Computed values

formula; symmetry; system; method; remark; result
Si(100)(2×1)-Cl, one Cl atop each dimer atom; -; "etch step Cl2(g) → Cl (held as an anion, near the surface but with no covalent bond to it) + Cl (on the site's own Si and its neighbour Si), with the surface's Si-Si (the named bond) parted (the first reaction of Cl2 near the Si-Si dimer bond of (*Ge)2(*SiCl)SiCl; Ge in place of two of the site's Si neighbours), A = 1.18 nm² per surface cell"; transition-state theory on HSE06-D3(BJ)//r2SCAN+rVV10 with a ωB97M-V cluster correction; "r2SCAN+rVV10 missed its lab check on barriers; another bond may react more easily"; "base-10 logarithm of the forward rate per unoccupied site in s⁻¹, from the gas at 1 Torr, 25 °C -12.0; base-10 logarithm of the forward rate per unoccupied site in s⁻¹, from the gas at 1 Torr, 250 °C -5.8; base-10 logarithm of the forward rate per unoccupied site in s⁻¹, from the gas at 1 Torr, 600 °C -2.4; lg(k/s⁻¹) at 25 °C, reactant already adsorbed -5.2; lg(k/s⁻¹) at 250 °C, reactant already adsorbed 2.0"
hydrogenated amorphous silicon carbide (SiC:H) with 42% H (modelled as Si40C44H60); -; reaction Si-CH3 + NH3 → Si-NH2 + CH4 of one molecule with one Si-CH3 bond, at one 1.87 Å bond picked for a low transition state, with the attacked Si bonded to 1 H and 3 C, and the leaving C to 3 H and 1 Si at angles of 107°, 112° and 114° to the bond; transition-state theory on r2SCAN+rVV10; "not checked against measurements; the glass is a bond-switching model; no tunnelling or back reaction"; log10 prefactor (s⁻¹, incl. ZPE term, 900 °C) 12.7
H2S on clean C54-TiSi2(001); -; associative (non-dissociative) adsorption at 0.64 nm⁻²; rev-vdW-DF2; "not checked against measurements; the thin slab distorts; the surface is metastable, as it has a lower form; at best metastable, as a reacted form is lower in r2SCAN+rVV10"; E_ads (negative for stable adsorption) -0.90 eV
GaInZnO4; R3m; substitutional Sc on the Zn site (Sc_Zn), ordered structure, charge state +1, phonon-carrier scattering neglected, defect concentration 1×10²⁰ cm⁻³, directionally averaged; HSE06 (partly with r2SCAN force constants) + T-matrix and Boltzmann transport; "the same calculation in r2SCAN missed its lab check on dopants that give free carriers; the defect's scattering is probably a little low; the real, disordered material conducts heat much less well"; "lattice thermal conductivity κ_L at 200 K 41.7 W/(m·K); lattice thermal conductivity κ_L at 400 K 17.2 W/(m·K); lattice thermal conductivity κ_L at 600 K 10.8 W/(m·K)"
wurtzite Al0.83Sc0.17N with oxygen substituted on 12.5% of anion sites and a compensating cation-vacancy concentration of 4.17% of cation sites; -; zero stress, one Al38Sc8N42O6 special quasirandom structure (SQS), single-domain; r2SCAN+rVV10; -; "clamped-ion term e33^(0) -0.44 C m⁻²; e33, ionic part 2.66 C m⁻²; clamped-ion C33 393 GPa"
amorphous mixed oxide of indium, gallium and zinc in the atomic proportions 2:2:1; -; "In atom (bonded to 6 O; 3.38 Å from the defect) at interstitial H (charge -1; as a hydroxyl; nearest metals Ga at 2.3 Å, In at 2.6 Å, In at 2.7 Å, Ga at 2.7 Å and In at 2.9 Å)"; r2SCAN; "not checked against measurements; a learned potential made the glass; the structure isn't a minimum in HSE06; metals trap two of the electrons, and in HSE06 such forms are almost never as stable as charge +1; without the cell's charged background, about 0.2 eV higher per unit of positive charge; with the core hole its sign may differ"; "ΔE_B(In 1s, initial state) with respect to the pristine-film In average 0.13 eV; initial-state chemical shift of the In 1s XPS binding energy from the same atom's defect-free value 0.19 eV"
a-SiCN:H with 21 at.% H (modeled as Si46N32C26H28); -; reaction Si-C + H2O → Si-OH + H-C of one molecule with one Si-C bond, after the molecule has cleaved one typical 1.9 Å bond between the attacked Si center with 2 N and 2 C ligands and a leaving C connected to 2 H and 2 Si at 107, 110 and 112 degrees to that bond; r2SCAN+rVV10; the glass is a bond-switching model; "Bader charge on the attacked Si atom 3.06 e; Bader charge q(C) of the leaving atom -0.72 e; atoms-in-molecules (AIM) net charge of the molecule's oxygen -1.50 e; Bader charge on the transferred H atom 0.01 e"
4H-SiC; P63mc; Cl on C's site next to vanadium (V, which isn't a vacancy) on Si's site, 4H polytype, charge -1, Cs symmetry, atom: the defect's Cl, with 3 Si and 1 V as neighbours; PBEsol at r2SCAN's lattice; -; highest single-atom vibrational wavenumber with all other atoms frozen 284 cm^-1
the reaction Ru(C6H6)(chd)* + O* → Ru(chd)* + cyclo[CH(O)CHCHCHCHCH]* on Ru(0001); -; chd: 1,3-cyclohexadiene; RPBE//rev-vdW-DF2; this method puts whole depositions too far uphill; reaction energy for separately adsorbed reactants and products -0.72 eV
amorphous In-Ga-Zn oxide (In:Ga:Zn = 5:1:6); -; "O atom (bonded to 1 Ga and 2 Zn; 3.49 Å from the defect) at interstitial H (charge +1; as a hydroxyl; nearest metals Zn at 2.6 Å, In at 2.7 Å, In at 2.7 Å, In at 2.9 Å and Zn at 2.9 Å)"; LAK on r2SCAN geometries; "such values missed their lab check; a learned potential made the glass; the sign means little, as η is near 1"; NQCC C_Q for ¹⁷O -4.83 MHz
bare Mo(110); -; "reaction MoCl5 → MoCl4* + Cl* at a full inhibitor layer of phenol (bound by phenol → C6H5O* + ½ H2; 2.6 per nm²), 1.54 nm² cell"; rev-vdW-DF2//r2SCAN+rVV10; "not checked against measurements; the adsorbed precursor is ionized, so this holds only at about one per cell"; ΔE‡ (from the adsorbed state) 0.67 eV
a-SiO2 (1.4 free OH nm⁻²); -; etch step (*O)3SiF + HF(g) + H2O(g) → (*O)2SiF2 + *OH + H2O(g) (HF breaking the Si-O back bond, with H2O as the proton's relay), at the Si atom initially bonded to one F (1.58 Å) and three O (1.62, 1.64, 1.66 Å), 1.66 Å bond cleaved, 1.45 nm² surface cell; r2SCAN+rVV10; "not checked against measurements; one patch of a glass that a learned potential made; one site of one small amorphous model; other bonds change too; the surface is metastable, as it has a lower form"; "reaction energy from separated reactants to separated products -1.96 eV; desorption energy of the gas-phase product 0.54 eV"
a-InGaZnO (In:Ga:Zn = 2:3:1) with one O atom replaced by Cl; -; O site originally coordinated by two Ga (1.88, 2.02 Å), one Zn (2.12 Å) and one In (2.22 Å); DD-PBE0; "a learned potential made the glass; not checked against measurements; one site in one model"; (+/−) charge transition level below the CBM -0.18 eV
amorphous Hf2Si2O5N2; -; reaction Si-N + NH3 → Si-NH2 + H-N of one molecule with one Si-N bond, at one 1.72 Å bond picked as typical, with the attacked Si bonded to 2 O and 2 N, and the leaving N to 3 Si at angles of 109° and 128° to the bond, at the transition state; r2SCAN+rVV10; "a learned potential made the glass; other bonds change too; the attacked bond doesn't fully break"; "imaginary normal-mode frequency with the remainder of the glass matrix immobilized 1242 cm^-1; Si–N distance (attacked atom to leaving atom) 1.85 Å; distance between the attacked Si and the N of the molecule 1.91 Å; separation of the migrating hydrogen from the molecule-derived nitrogen 1.43 Å; N(leaving)–H(transferred) distance 1.25 Å"
SiMe2(NMe2)2 adsorbed on amorphous Si2N2O with 1.7 NH2, 3.4 OH and 3.4 NH per nm²; -; associative (non-dissociative) adsorption at 0.85 nm⁻²; r2SCAN+rVV10; "one small patch, and a learned potential made the glass; the surface is metastable, as it has a lower form"; "shortest O-H···N hydrogen bond length, from surface H to acceptor N 1.80 Å; largest change in Si-N bond length on adsorption 0.035 Å; largest change in C-N bond length on adsorption 0.019 Å; largest change in C-H bond length on adsorption 0.011 Å"
3C-SiC (F-43m) with Sn on 3.7% of the C sites (1.8×10²¹ cm⁻³); -; periodic array of neutral dopants, at the undoped r2SCAN lattice, no spin-orbit coupling; r2SCAN; "not checked against measurements; the valence band edge is ill-defined"; "calculated mean energy of the lowest impurity band in the gap (above the valence band edge) 0.34 eV; calculated bottom of the lowest impurity band in the gap (above the valence band edge) -0.18 eV; calculated top of the lowest impurity band in the gap (above the valence band edge) 1.46 eV; filling of the lowest impurity band in the gap 100 %; share on Sn of the lowest impurity band in the gap 35 %; share on Sn's neighbors of the lowest impurity band in the gap 24 %"
C6H6* → cyclo[CCHCHCHCHCH]* + H* on the Rh(111) surface; -; -; harmonic transition-state theory on rev-vdW-DF2; this method missed its lab check on barriers; "lg(k_fwd/s⁻¹) at 200 °C 3.0; lg(k_fwd/s⁻¹) at 300 °C 4.9; lg(k_fwd/s⁻¹) at 400 °C 6.2; lg(k_rev/s⁻¹) at 300 °C, site-normalised, unit coverages 9.0; log10 of the fraction of gas-phase collisions with the surface that lead to reaction at 300 °C 0.0"
amorphous oxide of In and Ga in the atomic ratio 1:1; -; "O atom (bonded to 3 Ga; 3.10 Å from the defect) at an O vacancy (charge 0; the missing O was bonded to 3 Ga; nearest metals Ga at 1.5 Å, Ga at 1.7 Å, Ga at 2.5 Å, In at 3.0 Å and Ga at 3.3 Å)"; r2SCAN; "such values missed their lab check; a learned potential made the glass"; "NQCC C_Q for ¹⁷O 6.60 MHz; electric field gradient asymmetry parameter 0.55"
breakup of surface-bound B2 into 2 adsorbed B on TaSi2(10-12) terminated by Si; -; -; harmonic transition-state theory on rev-vdW-DF2; "this method missed its lab check on barriers; the surface itself rearranges; a lower path, on which other bonds change too, may exist"; "lg(k_fwd/s⁻¹) at 200 °C 3.3; lg(k_fwd/s⁻¹) at 300 °C 5.0; lg(k_fwd/s⁻¹) at 400 °C 6.2; lg(k_rev/s⁻¹) at 300 °C, site-normalised, unit coverages 2.0"
gas-phase reaction Hf(NH2)(OMe)3 → Hf(OMe)3 + NH2; -; -; CCSD(T)//PBE0-D3(BJ); not checked against measurements; BDE at 298 K 426.3 kJ/mol
free-standing (0001) film of 6 cation layers cut from layered hexagonal (P63/mmc) GaN; -; indexing cell: 3.3 × 3.3 × 4.7 Å, adsorbates: none; r2SCAN+rVV10; "the same calculation in HSE06 missed its lab check; the k-mesh can miss a band edge"; average bulk-referenced IP of the two surfaces 5.00 eV
splitting of chemisorbed CH3CH2CH3 into adsorbed CH3CH2CH2 and a hydrogen adatom on Si-terminated WSi2(112) with the tetragonal structure; -; -; harmonic transition-state theory on RPBE//rev-vdW-DF2; the reactant is unbound in this method, so this means little; "lg(k_fwd/s⁻¹) at 200 °C -4.3; lg(k_fwd/s⁻¹) at 300 °C -1.6; lg(k_fwd/s⁻¹) at 400 °C 0.4"
zinc–lutetium neutral-atom pair in isolation; -; unrestricted formalism, lowest electronic state obtained; scalar-relativistic r2SCAN; -; "net number of unpaired spins at a separation of 0.35 Å 3; net number of unpaired spins at a separation of 0.4 Å 3; net number of unpaired spins at a separation of 0.45 Å 3; net number of unpaired spins at a separation of 0.5 Å 3; net number of unpaired spins at a separation of 0.6 Å 5; net number of unpaired spins at a separation of 0.7 Å 5"
GaP; F-43m; Te on P's site at the intrinsic stacking fault on (111), charge +1; HSE06 on r2SCAN geometries (VASP); "not checked against measurements; uncertain by about 0.005 eV from the potential step across the fault"; dopant segregation energy at the site closest to the fault plane, taken from the side of the polar fault with the lower dopant energy, negative values meaning segregation is favored -0.039 eV